Calculated properties

| Compound | Space group | System | Method | Remark | Result |
|---|---|---|---|---|---|
| atomic nitrogen incorporated interstitially just below the Sc-terminated (010) facet of ScSi | - | axes c < a < b, 1.7 N atoms/nm², most stable site 2.15 to 4.3 Å deep | rev-vdW-DF2 | run without spin, though it may be magnetic | maximum host-atom displacement 0.22 Å; strain energy in the host matrix 0.45 eV |
| diamond cubic elemental silicon | - | C-C pair (C_Si–C_Si), net spin 0 μB at charge 0 and 1 μB at charge -1 | DFT-HSE06 | the spin is unsure; may be a broken-symmetry spin state; the pair isn't bound at some charges; other motions may carry the capture; such barriers missed their lab check, and real ones can be far lower | activation barrier for capture of an electron at charge 0, Marcus model 0.73 eV |
| otherwise adsorbate-free Ge(001)-(2×1) | - | reaction Si2H5* → SiH2* + SiH3* (decomposition of an adsorbed fragment; the group's SiH3 moves to a surface Ge atom that is bonded to its site, and its Si atom bonds to a surface Ge atom that is bonded to its site) at neighbouring atoms of two dimers in one row (Ge-Si2H5 and Ge-H), 2.56 nm² cell | r2SCAN+rVV10 | - | ΔE_ZPE of activation -0.01 eV |
| reaction Ru(C6H6)(tmm)* → Ru(tmm)* + C6H6* on Ru(0001) precovered with 10.1 H per nm² | - | 1.59 nm² cell, tmm: trimethylenemethane | r2SCAN+rVV10//rev-vdW-DF2 | the same calculation in rev-vdW-DF2 missed its lab check on clean surfaces' barriers; the search may have missed a lower arrangement of the layer; any barrier to entering the layer is left out; DFT didn't follow the whole path | transition-state energy relative to the gas-phase reactant -0.80 eV |
| gaseous SiH3(iPr-amd) | - | name: (N,N'-diisopropylacetamidinato)silane | G0W0@ωB97X-D3(BJ)//ωB97X-D3(BJ) | - | binding energy of occupied level 7 counted down from the HOMO, degenerate levels counted once 12.7 eV; binding energy of occupied level 8 counted down from the HOMO, degenerate levels counted once 12.9 eV; binding energy of occupied level 9 counted down from the HOMO, degenerate levels counted once 13.1 eV; binding energy of occupied level 10 counted down from the HOMO, degenerate levels counted once 13.6 eV; binding energy of occupied level 11 counted down from the HOMO, degenerate levels counted once 13.7 eV; binding energy of occupied level 12 counted down from the HOMO, degenerate levels counted once 14.0 eV |
| C on Si's site near the interface of nitrided SiO2 on the polar faces of 4H-SiC | - | 1.1 Å into the 4H-SiC from interface 2, the C face, (000-1), of 4H-SiC against nitrided SiO2, at a site bonded to 2 C + 2 N | DFT-r2SCAN | one site in one model; includes a wider rearrangement of the stack; its rebonding leaves an atom further out short of a bond; not converged with the cell's size; the same calculation in HSE06 missed its lab check | effective electron correlation energy, U_eff, of the defect in charge state +1 0.28 eV |
| hexagonal lanthanum(III) oxide | P-3m1 | Zr substituting for La (Zr_La), charge 0, spin 1/2, about Cs symmetry, nucleus: O with 1 Zr at 2.17 Å and 3 La at 2.47 to 2.59 Å, 2.17 Å from the atom with the most spin | DFT-HSE06 | this charge is never the stable one | isotropic part of the ¹⁷O hyperfine tensor -12.2 MHz; uniaxial hyperfine constant b of the oxygen-17 nucleus (A∥ = a + 2b) -1.58 MHz; nuclear quadrupole coupling constant of ¹⁷O -0.67 MHz; electric field gradient asymmetry parameter 0.10; local spin population from Voronoi analysis 0.018 electrons; spin-up minus spin-down s occupation in the atom's PAW sphere 0.001 electrons |
| polar Pca2_1 ZrO2(001) slab between the (110) faces of two molybdenum electrodes shorted together | - | 8 cation planes thick, bcc Mo strained to fit the film, abrupt single-domain model, polarization counted from cubic fluorite, with 1/2 O removed and 1/2 F added for each outermost cation at its top interface, polarized toward the top interface | RPBE on r2SCAN+rVV10 geometries | not checked against measurements; includes any change in the interface's reconstruction | energy change from the stoichiometric interface (relative to O2 and F2 at 0 K, uncorrected) 0.07 eV per O replaced |
| O_i near the a-Al2O3/a-In3GaZn2O8 interface | - | 5.6 Å into the amorphous Al2O3 from interface 1, bonded to 1 Al + 1 O at charge 0, bonded to 3 Al at charge -2, Fermi level at the VBM of amorphous In3GaZn2O8, against O2 molecules | DFT-r2SCAN | one site in one model; not checked against measurements | ΔE_f, charge state 0 0.96 eV; ΔE_f, charge state -2 3.03 eV |
| wurtzite gallium(III) nitride | P6_3mc | Fe-Ca pair (Fe_Ga–Ca_Ga), charge +1, spin 5/2, about Cs symmetry, nucleus: Ca with 4 N at 2.20 to 2.31 Å, part of the defect, 3.2 Å from the atom with the most spin | DFT-HSE06 | the ground state is unsure; the isotropic part lacks core polarization | smallest-magnitude principal value of the ⁴³Ca hyperfine tensor -1.54 MHz; principal ⁴³Ca hyperfine coupling of middle magnitude -2.31 MHz; largest-magnitude principal value of the ⁴³Ca hyperfine tensor -5.96 MHz |
| monoclinic hafnium dioxide | P2_1/c | Y-S pair (Y_Hf–S_O), charge +1, on the O site with 3 Hf at 2.04 to 2.14 Å, atom: Y with 6 O at 2.12 to 2.32 Å and 1 S at 2.71 Å, part of the defect | PBEsol ΔSCF on r2SCAN geometries | such values missed their lab check, which had only other elements | ΔE_B(Y 3d) relative to Y_Hf (q = -1) 0.74 eV |
| reaction AlH(CH3)2* → AlH(CH3)* + CH3* on Al-terminated Al3Ti(110) precovered with 3.6 N(CH3)2 per nm² | - | 1.4 nm² cell | r2SCAN+rVV10//rev-vdW-DF2 | the same calculation in rev-vdW-DF2 missed its lab check on clean surfaces' barriers; the saddle has no imaginary mode on a rigid slab; the layer rearranges into a higher form than its reference, and a lower one may exist; it binds differently on the clean surface; the clean surface's value is doubtful; the top lies below the separated reactants or products | change in transition-state energy from the clean surface, with both energies relative to the gas 0.41 eV |
| O2 on the (101) face of Al/Cu-terminated θ-CuAl2 | - | - | optB88-vdW//rev-vdW-DF2 | the same calculation in rev-vdW-DF2 missed its lab check; some starts fell apart, so it may be short-lived | E_ads (negative if bound) -3.22 eV; ΔE_form (ref. H2O(g) and H2(g)) 1.55 eV |
| alpha-aluminium oxide | R-3c | La-C pair (La_Al–C_Al), charge -2, spin 1/2, about C1 symmetry, nucleus: O with 3 Al at 1.77 to 1.83 Å, 2.43 Å from the atom with the most spin | DFT-HSE06 | - | l = 1 component of the spin population in the atom's PAW sphere 0.043 electrons |
| aqueous [Ce(C6H4O2)2(C6H5O2)(OH)]³⁻ | - | roughly octahedral, doublet, ligand bound by 5 phenolic O, protonated at phenolic O; ligand, in any protonation state: catecholate | ωB97M-V/SMD//B3LYP-D4 with no outer waters | - | orbital energy of the HOMO -6.723 eV; energy of the lowest unoccupied molecular orbital (which may be diffuse) 0.768 eV; continuum solvation energy -1416.9 kJ mol⁻¹; dipole moment relative to the centre of mass 3.51 D |
| amorphous indium zinc oxide with an atomic In:Zn ratio of 1:5 | - | O atom (bonded to 4 Zn; 3.56 Å from the defect) at an O vacancy (charge 0; the missing O was bonded to 2 In and 2 Zn; nearest metals In at 1.5 Å, Zn at 2.0 Å, In at 2.5 Å, Zn at 2.5 Å and Zn at 3.3 Å) | HSE06 on r2SCAN geometries | such values missed their lab check; a learned potential made the glass; includes a lasting rearrangement of the glass | ¹⁷O quadrupole coupling C_Q (eQV_zz/h) 3.33 MHz |